First-principles data

In-Ga-Zn oxide (amorphous, 2:1:1 metal atomic ratio), In atom (bonded to 6 O at 2.14 to 2.28 Å), defect-free quenched configuration #3 by LAK on r2SCAN geometries (remark: such values missed their lab check, which had only other elements; a learned potential made the glass) => C_Q(¹¹⁵In) 171 MHz
the reaction CCHCHCHC* → CHCHCHC* + C* on Ir(111) by rev-vdW-DF2 => carbon–carbon distance in the transition structure (bond being broken) 2.58 angstrom, transition-state imaginary-mode wavenumber with immobile slab atoms, sign dropped 30 cm-1, net Bader charge of the adsorbate at the transition state -0.82 e, zero-point energy contribution to the forward activation barrier -0.06 eV
gas-phase ion-pair formation e⁻ + MeOH → CH2OH⁺ + H⁻ + e⁻, parent molecule: methanol by r2SCAN-D4//ωB97X-D3(BJ) (remark: not checked against measurements) => minimum energy thermochemically required for the reaction at 0 K 10.91 eV
the aqueous cleavage of the P-O bond of PO(OH)2-OSi(OH)3 (a cluster model of phosphosilicate glass) by HF, 3 further explicit waters, etchant at 1 mol/L, associative path by LC-ωPBE-D3(BJ)/SMD//B3LYP-D4 (remark: this method missed its lab check; the change with temperature is unreliable) => log₁₀(k_TST/s⁻¹) per bond (80 °C, [etchant] = 1 M) -4.8